- WScN$_{3}$ (R3c): r²SCAN electron effective mass m* 0.67 m₀